Simulation summary

Ir2AuIn4 [R-3m]; r²SCAN; plasma energy ħω_p 4.74 eV; Fermi-surface rms average of vF 6.46 ×10⁵ m/s; ρ0 × λ 15.1 ×10⁻¹⁶ Ω m²; ωp,min 4.22 eV; plasma frequency along the direction where it is highest 4.98 eV; figure of merit ρλ along the optimal transport axis 14.4 ×10⁻¹⁶ Ω m²
CeAuSb2 [P4/nmm]; r²SCAN+rVV10; plasma energy ħω_p 3.70 eV; Fermi-surface rms average of vF 5.30 ×10⁵ m/s; ρ0 × λ 22.3 ×10⁻¹⁶ Ω m²; ωp,min 1.53 eV; plasma frequency along the direction where it is highest 4.40 eV; figure of merit ρλ along the optimal transport axis 16.4 ×10⁻¹⁶ Ω m²
LiC12 [P6/mmm]; r²SCAN+rVV10; plasma energy ħω_p 4.87 eV; Fermi-surface rms average of vF 7.74 ×10⁵ m/s; ρ0 × λ 16.8 ×10⁻¹⁶ Ω m²; ωp,min 2.32 eV; plasma frequency along the direction where it is highest 5.74 eV; figure of merit ρλ along the optimal transport axis 12.5 ×10⁻¹⁶ Ω m²
Cu8As2P [Immm]; r²SCAN; plasma energy ħω_p 4.67 eV; Fermi-surface rms average of vF 7.08 ×10⁵ m/s; ρ0 × λ 16.9 ×10⁻¹⁶ Ω m²; ωp,min 4.27 eV; plasma frequency along the direction where it is highest 4.94 eV; figure of merit ρλ along the optimal transport axis 14.8 ×10⁻¹⁶ Ω m²
Ca3Pd2As4 [C2/m]; r²SCAN; plasma energy ħω_p 3.40 eV; Fermi-surface rms average of vF 5.09 ×10⁵ m/s; ρ0 × λ 25.3 ×10⁻¹⁶ Ω m²; ωp,min 1.85 eV; plasma frequency along the direction where it is highest 4.58 eV; figure of merit ρλ along the optimal transport axis 16.4 ×10⁻¹⁶ Ω m²
MgPd6Sb [P4/mmm]; r²SCAN; plasma energy ħω_p 3.83 eV; Fermi-surface rms average of vF 3.97 ×10⁵ m/s; ρ0 × λ 16.1 ×10⁻¹⁶ Ω m²; ωp,min 3.78 eV; plasma frequency along the direction where it is highest 3.85 eV; figure of merit ρλ along the optimal transport axis 15.7 ×10⁻¹⁶ Ω m²
La2Pd4InP3 [P-4m2]; r²SCAN; plasma energy ħω_p 3.18 eV; Fermi-surface rms average of vF 5.09 ×10⁵ m/s; ρ0 × λ 25.7 ×10⁻¹⁶ Ω m²; ωp,min 2.35 eV; plasma frequency along the direction where it is highest 3.53 eV; figure of merit ρλ along the optimal transport axis 20.6 ×10⁻¹⁶ Ω m²
LaMgPt [Pnma]; r²SCAN; plasma energy ħω_p 3.28 eV; Fermi-surface rms average of vF 3.92 ×10⁵ m/s; ρ0 × λ 19.3 ×10⁻¹⁶ Ω m²; ωp,min 2.51 eV; plasma frequency along the direction where it is highest 3.88 eV; figure of merit ρλ along the optimal transport axis 13.5 ×10⁻¹⁶ Ω m²
Hf4C2SbP [P-6m2]; r²SCAN; plasma energy ħω_p 3.47 eV; Fermi-surface rms average of vF 3.93 ×10⁵ m/s; ρ0 × λ 17.8 ×10⁻¹⁶ Ω m²; ωp,min 1.19 eV; plasma frequency along the direction where it is highest 4.17 eV; figure of merit ρλ along the optimal transport axis 12.6 ×10⁻¹⁶ Ω m²
Tm3Cu4Sn4 [Immm]; r²SCAN; plasma energy ħω_p 3.23 eV; Fermi-surface rms average of vF 6.44 ×10⁵ m/s; ρ0 × λ 32.5 ×10⁻¹⁶ Ω m²; ωp,min 2.57 eV; plasma frequency along the direction where it is highest 3.93 eV; figure of merit ρλ along the optimal transport axis 23.5 ×10⁻¹⁶ Ω m²
Y3Pt3In2Sn [Amm2]; r²SCAN; plasma energy ħω_p 3.76 eV; Fermi-surface rms average of vF 5.01 ×10⁵ m/s; ρ0 × λ 19.7 ×10⁻¹⁶ Ω m²; ωp,min 2.51 eV; plasma frequency along the direction where it is highest 5.27 eV; figure of merit ρλ along the optimal transport axis 9.99 ×10⁻¹⁶ Ω m²
YAu5Al2 [Immm]; r²SCAN; plasma energy ħω_p 5.13 eV; Fermi-surface rms average of vF 7.58 ×10⁵ m/s; ρ0 × λ 14.9 ×10⁻¹⁶ Ω m²; ωp,min 4.24 eV; plasma frequency along the direction where it is highest 5.54 eV; figure of merit ρλ along the optimal transport axis 13.1 ×10⁻¹⁶ Ω m²